{"formula": "hexagonal CoGa₂Al₆", "sg": "P-62m", "case": "(11-20)-oriented surface, no spin", "xc": "r²SCAN", "surface energy [J/m^2]": 1.2}
{"formula": "trigonal La₂AgIn₃", "sg": "P3m1", "xc": "r²SCAN", "ρ_calc [g/cm3]": 7.25, "E_compound − E_competing phases [meV/atom]": -16, "atomization energy per atom [eV atom⁻¹]": 3.62, "DOS(EF) [per eV per atom]": 0.12}
{"formula": "orthorhombic Ag₂GeTe₂Se", "sg": "Cmc2₁", "xc": "HSE06 with spin-orbit coupling", "computed electronic band gap [eV]": 0.5}
{"formula": "trigonal ZnHfN₂", "sg": "P3m1", "xc": "HSE", "computed smallest direct gap [eV]": 3.78, "bandgap calculated with spin–orbit coupling (SOC) [eV]": 3.31}